Computed values

## amorphous HfO$_{2}$ with 6.7 OH/nm², reaction [C6H5S]* + Hf(NMe2)4 → NMe2* + [C6H5S]Hf(NMe2)3 (Hf(NMe2)4 = tetrakis(dimethylamido)hafnium) at a full inhibitor layer of benzenethiol (bound by PhSH + OH* → C6H5S* + H2O; 4.2 per nm²), less one molecule per cell,, 1.19 nm² cell
r²SCAN+rVV10 results
remark: not checked against measurements; one patch of a glass that a learned potential made
adsorbed-product state energy with respect to the isolated reactants: -0.77 eV

## rutile GeO2 in P42/mnm, As on Ge's site next to interstitial H, charge 0
DFT (r2SCAN) results
remark: such values missed their lab check
O 1s initial-state CLS (binding-energy scale, perfect-crystal reference) of one atom at a distance of 1.2 Å from the defect centre: 0.82 eV
O 1s initial-state CLS (binding-energy scale, perfect-crystal reference) of one atom at a distance of 1.8 Å from the defect centre: -0.32 eV
O 1s initial-state CLS (binding-energy scale, perfect-crystal reference) of one atom at a distance of 2.2 Å from the defect centre: -0.55 eV
Ge 2p initial-state CLS (binding-energy scale, perfect-crystal reference) of one atom at a distance of 2.4 Å from the defect centre: 0.03 eV
O 1s initial-state CLS (binding-energy scale, perfect-crystal reference) of one atom at a distance of 2.5 Å from the defect centre: -0.27 eV
initial-state O 1s ΔBE referenced to the defect-free host (1 atom, distance to defect center 2.6 Å, algebraic minimum over 2 nonequivalent sites at that distance): -0.05 eV

## gaseous YCl2(OiPr)
PBE0-D3(BJ) results
magnitude of the dipole moment: 3.46 D
HOMO level: -8.23 eV
theoretical HOMO/LUMO gap, ΔE$_{H}$-L: 5.98 eV
zero-point vibrational correction: 261.5 kJ mol⁻¹
standard molar entropy S°_m(298 K): 451 J/(mol K)
harmonic IR peak position of the most intense band: 1202 cm-1

## amorphous InGaZnO$_{4}$, O atom (bonded to 2 In and 1 Zn; 3.59 Å from the defect) at an O vacancy holding one H (charge +1; as H on metal; the missing O was bonded to 1 In, 1 Ga and 1 Zn; nearest metals In at 1.9 Å, Ga at 2.3 Å, Zn at 2.4 Å, In at 2.8 Å and In at 3.4 Å)
HSE06 on r²SCAN geometries results
remark: such values missed their lab check; a learned potential made the glass
¹⁷O quadrupole coupling constant (C_Q): 5.15 MHz

## gas-phase reaction cyclo[CH(SiH3)CHCHCHCH] → Cp + SiH3
rev-vdW-DF2//PBE0-D3(BJ) results
molar reaction enthalpy at 298 K: 283.0 kJ mol⁻¹

## clean Ge(100)-p(2×2) with buckled dimers, C atom (bonded to 2 H, O and C) of intact adsorbed EtOH, coverage 0.78 per nm²
r²SCAN ΔSCF on r²SCAN+rVV10 geometries results
remark: not checked against measurements; less sure, as electrons probably drifted into a level that the hole pulls down
core-level C 1s binding-energy shift (relative to C bonded to 2 H, O and C in gaseous EtOH): -0.56 eV
final-state (screening) part of the C 1s shift (relative to C bonded to 2 H, O and C in gaseous EtOH): -2.14 eV

## gas-phase protolysis Rh(acac)3 + HI → Rh(acac)2I + Hacac, Hacac: acetylacetone (enol), acac: acetylacetonate
PW6B95-D3(BJ)//ωB97X-D3(BJ) results
remark: the same calculation in ωB97M-V missed its lab check on activation energies
enthalpy barrier at 298 K with respect to the free reactants on the singlet potential energy surface: 68.3 kJ mol⁻¹

## wurtzite cadmium selenide in No. 186, copper replacing cadmium
r²SCAN+rVV10 with HSE06 band edges results
remark: a further charge may be stable; this method missed its lab check
highest thermodynamically stable charge state: 0.00 e
lowest value of q among the stable charge states: -1 e